Simulation summary

Calculations on a Cl_S center in AcSF (space group No. 129) (at the defect's most favorable μ limit) with r2SCAN with HSE06 band edges (remark: Its formation energy is below zero at every Fermi level, so either the crystal takes up this defect in bulk, or a competing phase that would limit it isn't listed) yield a defect formation energy of the +1 charge state for E_F at the valence band edge of -3.23 eV and a defect formation energy of the 0 charge state for E_F at the valence band edge of -0.34 eV.
Calculations on a V_Sr center in strontium thiocyanate (space group No. 15) with r2SCAN with HSE06 band edges (remark: further charges may be stable) yield a zero-phonon line (ZPL) for electron capture at q = -1 of 3.03 eV, a Franck-Condon shift d_FC for capture of an electron by a center of charge -1 of 0.97 eV, a mean phonon energy of the q → q − 1 electron-capture transition with q = -1 of 53 meV, a classical barrier height E_b for radiationless electron capture at defect charge -1 of 1.09 eV, an emission peak energy for radiative electron capture in charge state -1 of 2.05 eV and a full width at half maximum of the emission band at 300 K for electron capture at charge -1 of 0.61 eV.
With r2SCAN+rVV10, we obtain for the (10-1) surface of Bi2InS4Cl (space group C2/m) (ending in S over S and Bi) a surface energy γ of 0.29 J/m2.
Calculations on the (110) surface plane of Ba4InIr3O12 (space group No. 12) (outermost layer Ba, subsurface O, 2 O, BaO and 2 O and, on the other side, outermost layer In, subsurface Ba) with r²SCAN yield a mean specific surface energy of 0.83 J/m2 and a mean tensile surface stress averaged over in-plane directions of 0.7 N/m.
Calculations on the (103) surface plane of Y2FeAl4Ge2 (space group No. 139) (outermost layer Y, subsurface Al) with r²SCAN yield a shift of the outer Y atoms toward the vacuum, relative to the slab midplane of -0.26 Å.
Calculations on the (100) surface plane of K2OsCOBr5 (space group No. 62) (outermost layer O, subsurface Br, C and OsBr2) with r2SCAN+rVV10 yield a filled surface-state level above E_v of 0.11 eV and a direction-averaged surface stress (tensile positive) of 0.2 N/m.
Calculations on a Sn_i center in strontium orthostannate (space group No. 64) with DD-RSH-CAM (remark: further charges may be stable) yield a transition level (+4/+2) above E_v of 3.54 eV, a transition level (+4/+2) below E_c of 2.60 eV, a transition level (+2/0) above E_v of 4.53 eV and a transition level (+2/0) below E_c of 1.61 eV.
Calculations on a Cu_Ag center in Ag2CuAsO4 (space group No. 1) (1a (0, 0, 0)) with r2SCAN with HSE06 band edges yield a number of unpaired electrons in the +1 charge state of 1 and a number of unpaired electrons in the 0 charge state of 0.00.
Calculations on a Cl_O center in fluorite cerium dioxide (at the defect's most favorable μ limit) with r2SCAN with HSE06 band edges (remark: further charges may be stable) yield a defect formation energy of the +1 charge state for E_F at the valence band edge of -0.20 eV.
With r2SCAN+rVV10, we obtain for Re3Se4Cl (space group P-1) an electron affinity (EA) of a single layer of 5.23 eV, a layer height h from lowest to highest nucleus of 7.90 Å, an interlayer d-spacing of the bulk of 8.11 Å and a closest interlayer contact distance of 3.23 Å.
Calculations on the (100) surface of Sc2RuIn (space group P4/mmm) (ending in 2 Sc over RuIn) with r²SCAN yield a work function φ of 3.04 eV.
Calculations on the (101) surface plane of Ti3Pt4Bi2Sb2 (space group No. 121) (outermost layer half a layer of Bi, subsurface Pt) with r²SCAN yield a mean specific surface energy of 1.32 J/m2 and a mean tensile surface stress averaged over in-plane directions of 1.3 N/m.
With HSE06, we obtain for interstitial H next to interstitial O in hexagonal La2O3 (space group P-3m1) a complex binding energy for E_F = E_v + E_g/2 (> 0 is attractive) of 0.90 eV and a complex binding energy for neutral pair from neutral constituents (> 0 is attractive) of 2.61 eV.
Calculations on a Cu_i center in rhombohedral bismuth triiodide (space group No. 148) with r2SCAN+rVV10 with HSE06 band edges (remark: further charges may be stable) yield a double donor level (+2/+1) above E_v of 0.68 eV, a double donor level (+2/+1) below E_c of 2.41 eV, a transition level (+1/−1) above E_v of 2.23 eV and a transition level (+1/−1) below E_c of 0.85 eV.
With r²SCAN, we obtain for stannite Cu2ZnGeS4 (space group I-42m) a minimum germanium–sulfur bond distance d_min of 2.26 Å, a minimum copper–sulfur bond distance d_min of 2.28 Å and a minimum zinc–sulfur bond distance d_min of 2.35 Å.
With HSE06, we obtain for the (001) surface plane of C8H40N4O16P4 (space group No. 14) (outermost layer H (out of HO), subsurface H, C (out of CH2O), 2 H, H (out of HN), half a layer of C, N (out of HN), 2 H, H2O (out of CH2O), O, O (out of HO) and O, from the bulk band edges) an E_vac − E_VBM of 6.58 eV.